Computed values

We ran r²SCAN on a vanadium-for-titanium substitution in hafnium zirconium titanium silicide (HfZrTi2Si8) in Cm (1 in 4) and found that its N(E) within ~0.4 eV of EF is 0.319 states/eV per atom.